Computed values

[r2SCAN meta-GGA] ZrMo2O8 (11-1) surface (space group C2/c), terminated by 2 O over O: E_SS − E_V (filled surface states) = 0.28 eV, tensile surface stress τ averaged over in-plane directions = 1.3 N/m
[r2SCAN meta-GGA] SrV4O8 (space group C2/m), (20-1) surface, ending in 2 O over V and, on the other side, ending in O over O and 2 V: mean surface energy γ = 0.85 J/m², average tensile surface stress (τ_11 + τ_22)/2 = 0.5 N/m
[r2SCAN meta-GGA] Sc0.25Dy0.75AlO3 (space group Pnma), random-alloy phase: formation energy from the elements = -3.63 eV per atom
[r²SCAN with HSE06 band edges] Cu4Zr7S16 (space group R3m), vacant zirconium site (VZr), lattice site 3a (0 0 0.81), growth environment most favourable for its incorporation (remark: further charges may be stable): energy of formation for net charge +2 with the electron chemical potential at the VBM = 2.33 eV, energy of formation for net charge 0 with the electron chemical potential at the VBM = 2.80 eV, energy of formation for net charge -2 with the electron chemical potential at the VBM = 4.00 eV, energy of formation for net charge -4 with the electron chemical potential at the VBM = 5.75 eV
[r2SCAN meta-GGA] La3Mg4Zn4 (space group Immm), (001) surface, ending in half a plane of La over 2 Mg and, on the other side, ending in half a plane of La over LaZn2: mean surface energy γ = 0.94 J/m², average tensile surface stress (τ_11 + τ_22)/2 = 0.6 N/m
[r²SCAN+U+rVV10] PuVBr6 (space group C2/m): volume per atom = 30.4 Å3/atom
[r2SCAN meta-GGA] zinc-blende Si0.5Ge0.5, pair made of a carbon atom occupying a silicon lattice site and a tin atom occupying a germanium lattice site (CSi–SnGe), long-range-ordered alloy (remark: C_Si–Sn_Ge(0) can rearrange into a lower defect): E_rel (lowest found at r = 4.6 Å, q = 0, zero at the nearest pair) = 0.40 eV
[r²SCAN with HSE06 band edges] CaAu2O4 (space group I41/a), Co on Ca's site, in equilibrium with the phases into which the crystal would decompose: energy of formation for net charge +1 with the electron chemical potential at the VBM = 1.79 eV, energy of formation for net charge 0 with the electron chemical potential at the VBM = 2.86 eV
[PBE0] α-Al2O3 (space group R-3c), Zn on Al's site next to Zn on Al's site: (2+/+) double donor level above the valence band = 0.61 eV, (+/0) donor level above the valence band = 0.89 eV, (0/-) acceptor level above the valence band = 1.39 eV, (-/2-) double acceptor level above the valence band = 2.09 eV
[r²SCAN+U] CaCo(CO3)2 (space group R-3), (10-14) surface, ending in O over O and C, from the bulk band edges: IP = 6.29 eV
[r2SCAN meta-GGA] Cu2MgSiSeS3 (001) surface (space group Cm), terminated by a half layer of Cu over SeS, from the bulk band edges: IP = 4.99 eV
[r²SCAN with HSE06 band edges] Mg2GaSbN4 (space group Pmn21), C on N's site, site 4b at 0.25 0.18 0.61: E_ZPL (hole capture, initial charge -1) = 1.81 eV, lattice reorganization energy λ (h⁺ capture, initial q = -1) = 0.50 eV, average vibrational quantum for hole capture by a center of charge -1 = 56 meV, lower bound on the Huang–Rhys factor S for hole capture in charge state -1 = 8.8, classical activation energy for non-radiative capture of a hole by the defect with charge -1 = 0.87 eV, photoluminescence peak energy for radiative recombination of a valence-band hole with the defect in charge state -1 = 1.32 eV
[HSE06 hybrid DFT] Cs2P3 (space group Fmmm), (110) surface, ending in Cs over 2 P, from the bulk band edges: IP = 2.88 eV
[PBE0] A-type La2O3, pair made of a germanium atom occupying a lanthanum lattice site and a nitrogen atom occupying an oxygen lattice site (GeLa–NO) (remark: Ge_La–N_O(+6) may not be converged; Ge_La–N_O(+5) may not be converged): (6+/5+) transition level above the valence band = 1.69 eV
[r2SCAN meta-GGA] RbCaFe4As4 (space group P4/mmm), (101) surface, ending in As over As and Fe: tensile surface stress τ averaged over in-plane directions = 0.1 N/m
[r2SCAN meta-GGA] NiSi64 (space group P-43m), (111) surface, ending in 16 Si over 16 Si and Ni, from the bulk band edges: IP = 4.96 eV
[r²SCAN with HSE06 band edges] MgZn3S4 (space group I-42m), S vacancy: luminescence band width at 300 K for capture of an electron by the defect with charge +1 = 0.57 eV
[r²SCAN with HSE06 band edges] Ba2LaTaO6 (space group P21/c), fluorine atom occupying an oxygen lattice site (FO), 4e site (0.2, 0.0, 0.27) (remark: further charges may be stable): number of singly occupied orbitals in the +1 charge state = 0.00, number of singly occupied orbitals in the 0 charge state = 1
[r2SCAN meta-GGA] marcasite-type RuSb2 (001) surface (space group Pnnm), terminated by RuSb2 over RuSb2: surface energy per unit area = 1.31 J/m²
[r²SCAN+rVV10] C5H10CuO6 (10-1) surface (space group P21), terminated by H (out of H3O4) over H2O4 (out of H3O4) and H, from the bulk band edges: electron affinity (EA) = 4.06 eV
[r²SCAN with HSE06 band edges] hexagonal RbMgF3 (space group P63/mmc), barium atom occupying a rubidium lattice site (BaRb), 2b position, fractional coordinates 0, 0, 0.25 (remark: further charges may be stable): number of singly occupied orbitals in the +1 charge state = 0.00, number of singly occupied orbitals in the 0 charge state = 1
[r2SCAN meta-GGA] V2CuAl (100) surface (space group P21/m), terminated by VCu over VAl and, on the other side, terminated by VAl over VCu: mean surface energy γ = 2.20 J/m², average tensile surface stress (τ_11 + τ_22)/2 = 1.7 N/m
[r2SCAN meta-GGA] beta-Ga2O3 (space group C2/m), S on O's site next to interstitial H: complex binding energy (energy released on pairing) for S_O^{2+} + H_i^{+} -> (S_O–H_i)^{3+} = -0.52 eV, complex binding energy (energy released on pairing) for S_O^{0} + H_i^{+} -> (S_O–H_i)^{+} = 0.00 eV
[r²SCAN with HSE06 band edges] Bi2(SeO3)3 (space group P21/c), lanthanum atom occupying a bismuth lattice site (LaBi), Wyckoff 4e, fractional coordinates (0.15, 0.14, 0.34), defect formation energy minimized over allowed chemical potentials (remark: further charges may be stable): defect formation energy E^f for a mid-gap Fermi level = 0.11 eV
[r2SCAN meta-GGA] L12 YTl3, single arsenic impurity atom (remark: it replaces Tl): dissolution energy at saturation = 1.84 eV, solute relaxation volume = -1.3 Å³ per solute atom
[r2SCAN meta-GGA] Sr2WO5 (100) surface (space group Pnma), terminated by a half layer of O over Sr: tensile surface stress τ averaged over in-plane directions = -0.1 N/m
[HSE06 hybrid DFT] Ba2ZnSe3 (100) surface (space group Pnma), terminated by Ba over Se, a half layer of Ba, Se, Zn and Se, from the bulk band edges: IP = 3.33 eV
[r²SCAN with HSE06 band edges] Zn3InGaO6 (space group R3m), vacant zinc site (VZn), Wyckoff position 3a (0, 0, 0.12) (remark: further charges may be stable): number of singly occupied orbitals in the +3 charge state = 1, number of singly occupied orbitals in the 0 charge state = 2, number of singly occupied orbitals in the -1 charge state = 1, number of singly occupied orbitals in the -2 charge state = 0.00
[r2SCAN meta-GGA] AgV3O8 (001) surface (space group P21/m), terminated by Ag over O, from the bulk band edges: electron affinity (EA) = 5.47 eV
[r2SCAN meta-GGA] ZrMnSi2 (103) surface (space group Immm), terminated by a half layer of ZrSi2 over a half layer of Mn, a half layer of ZrSi2 and 2 Si: Δz of surface Zr (positive away from the slab center) = -0.07 angstrom, Δz of surface Si (positive away from the slab center) = 0.03 angstrom
[r²SCAN with HSE06 band edges] La3YO6 (space group R-3), F on O's site, site 18f at 0.03 0.21 0.41: full width at half maximum of the emission band at 300 K for hole capture at charge 0 = 0.63 eV
[HSE06 hybrid DFT] B0.969Ga0.031P (space group F-43m), random alloy: calculated E_g = 1.92 eV